{"formula": "4H-silicon carbide", "sg": "P6₃mc", "case": "Ru_Si, 4H polytype, charge -1, spin 1/2, on the hexagonal site of Si, about Cs symmetry, nucleus: Si with 4 C at 1.86 to 1.90 Å, 3.09 Å from the atom with the most spin", "xc": "r2SCAN on HSE06 geometries", "remark": "the isotropic part lacks core polarization", "Fermi-contact hyperfine coupling a for silicon-29 [MHz]": -22.1, "A_dip(²⁹Si) (A∥ = A_iso + 2A_dip) [MHz]": -1.48}
{"formula": "silicon-I", "case": "S_Si–Te_Si center, charge +1, spin 1/2, about Cs symmetry, nucleus: Si with 4 Si at 2.35 to 2.36 Å, 3.85 Å from the atom with the most spin, mean of 2 alike", "xc": "r2SCAN on HSE06 geometries", "remark": "probably depends on the cell's size; sensitive to the k-mesh; the isotropic part lacks core polarization", "Fermi-contact hyperfine coupling a for silicon-29 [MHz]": -18.3, "A_dip(²⁹Si) (A∥ = A_iso + 2A_dip) [MHz]": -0.69}